Computed values

ordered Ge0.5Si0.5O2 (010) [Cmmm], 12.3 Å film
functional: PBE0@PBE
ionization potential: 9.54 eV

LiBaGaF6 [P312], neutral F vacancy, 27-atom cell
functional: PBE
net spin moment of the cell: 1 μB

ordered In0.25Ga0.75Te [I422]
functional: LDA
volume: 27.1 Å³ per atom

ferrosoferric oxide [I4_1/amd], Ni_Fe defect (4-fold site), 1 in 12
functional: PBEsol
remark: not the ground state
substitution energy: 0.41 eV

SnS2 [Pa-3], (110) surface, 4.5 Å film
functional: HSE06
electron affinity: 4.11 eV
measured: SnS2 (P-3m1): electron affinity = 4.16 eV (single crystal, 300 K, slight surface contamination, possible band bending, XPS and IPES)

ordered NaTa0.5Nb0.5O3 [C2]
functional: PW91
remark: doubtful: it includes the strain energy of another functional's geometry
energy of formation: -2.60 eV per atom

ordered Pt2Si0.25Ge0.75 [P4/mmm]
functional: PBE
density: 14.92 g/cm³
mean distance to the nearest neighbour: 2.514 Å
lattice constant a: 5.657 Å
lattice constant c: 6.282 Å
mean distance from Si to its 8 nearest neighbours: 2.500 Å
mean distance from Ge to its 8 nearest neighbours: 2.558 Å

MgGdGa [P-62m], Si_Ga defect (next to 6 Gd and 3 Mg), 11.1% Si
functional: r²SCAN
remark: doubtful
density of states within about 0.4 eV of the Fermi level: 0.341 states/eV per atom
spin polarisation near the Fermi level: 39.20 %

InSb3Se3Te3, neutral Te_Se defect (site 1 of 3) in a sheet, 20-atom cell
functional: HSE06@PBE
remark: doubtful
ionization potential: 5.45 eV

WMoN (110) [I4_1md], 4.5 Å film
functional: WC
work function: 4.25 eV

θ-aluminium oxide [C2/m], neutral v_O defect (site 2 of 3), 30-atom cell, Al-rich
functional: vdW-DF2
remark: doubtful: it includes the strain energy of another functional's geometry
defect formation energy: 0.95 eV

B1 aluminium nitride (001), 14.2 Å film
functional: LDA
ionization potential: 5.03 eV
measured: AlN (P63mc): ionisation energy = 9.5 eV (air-exposed epitaxial film, unchanged after sputter and anneal, synchrotron ARUPS)

Li4Ag8Zn3Ga [Pm-3m]
functional: PBE
remark: doubtful: it includes the strain energy of another functional's geometry
energy of mixing from LiAg2Ga and LiAg2Zn in the Fm-3m structure: -0.646 meV/atom

NbWS4 [Pm]
functional: PBE+D3(BJ)
energy of formation: -1.06 eV per atom

ScHf2C3 (10-10) [P-3m1], 8.5 Å film
functional: PBEsol
mean distance to the nearest neighbour: 2.173 Å
distance between the film's outermost nuclei: 7.138 Å
shortest distance between two atoms: 2.104 Å

Al3P2As (11-20) [P3m1], 7.8 Å film
functional: PBEsol
electron affinity: 4.44 eV

SnGe2 (10-11) [P-3m1], 7.0 Å film, hydrogen-capped
functional: PBE
distance between the film's outermost nuclei other than H: 4.683 Å
shortest distance between two atoms other than H: 2.485 Å

ordered Ta0.5Nb0.5N [Pmc2_1]
functional: PBE
volume: 13.0 Å³ per atom

NbW3Se8 [Pmm2], neutral v_Se defect (site 4 of 4), 24-atom cell, from the pure elements
functional: r2SCAN+rVV10
defect formation energy: 2.94 eV

GeSi9 [Cm], Ga substituting for Si (site 6 of 9), 1 in 27
functional: PBEsol
remark: doubtful: it includes the strain energy of another functional's geometry
substitution energy: 0.70 eV

Fe2Ni2AuCu [Pm], neutral Cu_Ni defect (next to 2 Au, 1 Cu, 3 Fe and 6 Ni), 36-atom cell
functional: PBE
mean outward shift of the defect site's first shell of neighbours: 0.016 Å
largest shift of a host atom: 0.027 Å

ordered Sc0.5In0.25Al0.25N [Pmm2], Cd_Al defect, 1 in 4
functional: r²SCAN
remark: doubtful: the moment doesn't fit the electron count, so bands are partly filled on this k-mesh
net spin moment of the cell: 0.636 μB
largest spin moment on one atom: 0.085 μB

alpha-cristobalite GeO2 [P41212], (001) surface, 14.4 Å film
functional: HSE06@PBE
electron affinity: 5.28 eV

ordered Si0.125Ge0.875 [P-43m]
functional: GFN1-xTB (tight binding)
highest zone-centre vibration of the computed cell: 305.3 cm⁻¹
energy of mixing from Ge and Si in the Fd-3m structure: -18.91 meV/atom

titanium(IV) oxide [P6_222]
functional: PBE
static permittivity: 8.5
measured: TiO2 (rutile, P42/mnm): static permittivity = 173 (single crystal, along the principal crystal axis)

ordered Si0.875Ge0.125 [Cm], Al_Si defect (site 5 of 7), 14.3% Al
functional: WC
computed gap between filled and empty levels: 0.000 eV

CoPd2Ni3 (010) [Amm2], 3.7 Å film
functional: MACE-MPA-0 (machine-learned potential)
surface energy: 1.76 J/m²

Zr2CN [R-3m], Si_C defect, 1 in 8
functional: r²SCAN
substitution energy: 3.53 eV

BiSbSeTe2 [R3m], two-dimensional (2D) nanosheet, 2 layers
functional: PBEsol+D3(BJ)+SOC
remark: doubtful
electron affinity: 4.91 eV

GeCo [Pm-3m]
functional: PBE
density of states within about 0.2 eV of the Fermi level: 0.615 states/eV per atom
mean Fermi velocity: 3.772 10⁵ m/s
spin polarisation near the Fermi level: -33.02 %
largest spin moment on one atom: 0.880 μB

ZrGa3 [I4/mmm]
functional: vdW-DF-cx
remark: doubtful: it includes the strain energy of another functional's geometry
energy of formation: -0.53 eV per atom

Ca2ZnSn (010) [Amm2], 6.5 Å film
functional: PET-OMAD-S (machine-learned potential)
surface energy: 0.66 J/m²